Calculated properties

At the harmonic transition-state theory on rev-vdW-DF2 level, the reaction chd* → cyclo[CH2CHCHCHCHCH]* + H* on Rh(111) precovered with 2.5 Me-amd per nm² (1.57 nm² cell, Me-amd: N,N'-dimethylacetamidinate, chd: 1,3-cyclohexadiene) (remark: this method missed its lab check on clean surfaces' barriers; any barrier to entering the layer is left out; may be too fast, as any rise to the separated fragments isn't counted) shows a log10 of the reactive uptake coefficient at 300 °C, excluding site blocking by the layer of 0.0. At the harmonic transition-state theory on RPBE//rev-vdW-DF2 level, the decomposition of Co(CO)3(NO)* to Co(CO)2(NO)* + CO* on CO-covered Al/Co-terminated CoAl(110) at 4.4 CO/nm² (0.91 nm² cell) (remark: no saddle was found on the path; may be too fast, as any rise to the separated fragments isn't counted) shows a log10 of the reactive uptake coefficient at 300 °C, excluding site blocking by the layer of -2.3. At the harmonic transition-state theory on rev-vdW-DF2 level, the surface step (CH3)2NNH2* → N(CH3)2* + NH2* on Mo (110) precovered by 2.3 (Cp) per nm² (1.75 nm² cell) (remark: this method missed its lab check on clean surfaces' barriers; any barrier to entering the layer is left out; may be too fast, as any rise to the separated fragments isn't counted) shows a log10 of the reactive uptake coefficient at 300 °C, excluding site blocking by the layer of 0.0. According to harmonic transition-state theory on RPBE//rev-vdW-DF2, the reaction IrCp(CO)2* → IrCp(CO)* + CO* on Ir(111) precovered with 1.9 (Cp) per nm² (1.61 nm² cell) (remark: the layer has a lower arrangement that the search missed; may be too fast, as any rise to the separated fragments isn't counted) has a log10 of the reactive uptake coefficient at 300 °C, excluding site blocking by the layer of -4.8. At the harmonic transition-state theory on RPBE//rev-vdW-DF2 level, the reaction Ni(iPr-dad)2* → Ni(iPr-dad)* + iPr-dad* on Al/Ni-terminated NiAl(110) precovered with 21.9 Ni per nm² (1.64 nm² cell, iPr-dad: 1,4-diisopropyl-1,4-diazabutadiene) (remark: the barrier may be far too high, as the path may not begin at the reactant's lowest pose; may include the slab's own magnetism; the program warned about an electronic state; DFT didn't follow the whole path; may be too fast, as any rise to the separated fragments isn't counted) shows a log10 of the reactive sticking coefficient at 300 °C of -18.7. At the harmonic transition-state theory on RPBE//rev-vdW-DF2 level, the cleavage of adsorbed Si3H8 to adsorbed SiH3SiH2SiH2 plus adsorbed H on Ru/Si-terminated CsCl-type RuSi(110) precovered to 3.1 PF3 per nm² (0.97 nm² cell) shows a log10 of the reactive uptake coefficient at 300 °C, excluding site blocking by the layer of -7.4. At the harmonic transition-state theory on r2SCAN+rVV10//rev-vdW-DF2 level, the reaction Ru(EtCp)(dmpd)* → Ru(EtCp)* + dmpd* on Ru(0001) precovered with 7.5 CO per nm² (1.59 nm² cell, dmpd: 2,4-dimethylpentadienyl) (remark: the same calculation in rev-vdW-DF2 missed its lab check on clean surfaces' barriers; the barrier may be too high, as the path starts above the reactants' lowest state; any barrier to entering the layer is left out; DFT didn't follow the whole path; may be too fast, as any rise to the separated fragments isn't counted) shows a log10 of the reactive uptake coefficient at 300 °C, excluding site blocking by the layer of -0.4. According to harmonic transition-state theory on rev-vdW-DF2, the surface reaction NbBr5_ad → NbBr4_ad + Br_ad on Si-terminated NbSi2(10-12) in the presence of 7.8 coadsorbed Cl per nm² (1.53 nm² cell) (remark: this method missed its lab check on clean surfaces' barriers; the layer has a lower arrangement that the search missed; the surface itself rearranges; the layer rearranges into a higher form than its reference, and a lower one may exist; any barrier to entering the layer is left out; may be too fast, as any rise to the separated fragments isn't counted) has a log10 of the reactive uptake coefficient at 300 °C, excluding site blocking by the layer of -6.0. According to harmonic transition-state theory on optB88-vdW//rev-vdW-DF2, the Si2H6* → 2 SiH3* step on MoSi2(112) (tetragonal, Si-terminated) at an Mo precoverage of 19.4 atoms per nm² (1.24 nm² cell) (remark: the same calculation in rev-vdW-DF2 missed its lab check on clean surfaces' barriers; the surface itself rearranges; the layer rearranges into a lower form than its reference; the path may rise further; only an estimate, as no saddle converged; further bonds break past the saddle) has a log10 of the reactive sticking coefficient at 300 °C of 0.0. According to harmonic transition-state theory on RPBE//rev-vdW-DF2, the reaction HCl* → Cl* + H* on Ni-terminated δ-Ni2Si(100) (axes b < a < c) precovered with 3.8 SiCl per nm² (1.05 nm² cell) (remark: any barrier to entering the layer is left out) has a log10 of the reactive uptake coefficient at 300 °C, excluding site blocking by the layer of -2.0. According to harmonic transition-state theory on r2SCAN+rVV10//rev-vdW-DF2, the reaction SiH3Cl* → SiH3* + Cl* on Co/Si-terminated CoSi(100) precovered with 8.5 Cl per nm² (1.17 nm² cell) (remark: the same calculation in rev-vdW-DF2 missed its lab check on clean surfaces' barriers; the saddle has no imaginary mode on a rigid slab; the layer rearranges into a higher form than its reference, and a lower one may exist; the slab's lower magnetic state isn't used) has a log10 of the reactive uptake coefficient at 300 °C, excluding site blocking by the layer of -32.3. According to harmonic transition-state theory on r2SCAN+rVV10//rev-vdW-DF2, the reaction Co(acac)3* → Co(CH3C(O)CHC(CH2)O)(acac)2* + H* on Si-terminated CoSi2(111) precovered with 6.1 H per nm² (1.49 nm² cell, acac: acetylacetonate) (remark: the same calculation in rev-vdW-DF2 missed its lab check on clean surfaces' barriers; any barrier to entering the layer is left out; may be too fast, as any rise to the separated fragments isn't counted) has a log10 of the reactive uptake coefficient at 300 °C, excluding site blocking by the layer of -4.6.